First-principles data

CdSe (110) [F-43m]/BN (0001) [P63/mmc] interface | r²SCAN+rVV10 with HSE06 band edges | VBM of CdSe relative to BN 0.630 eV | CBM of CdSe relative to BN -3.50 eV
Si0.71875Ge0.28125/Si0.5Ge0.5 interface, coherently strained to (001)-oriented Si0.625Ge0.375 | HSE06 with spin–orbit coupling | CBM of Si0.5Ge0.5 relative to Si0.71875Ge0.28125 0.191 eV | VBM of Si0.71875Ge0.28125 relative to Si0.5Ge0.5 -0.185 eV | theoretical Eg(Si0.71875Ge0.28125) 0.959 eV | theoretical Eg(Si0.5Ge0.5) 0.965 eV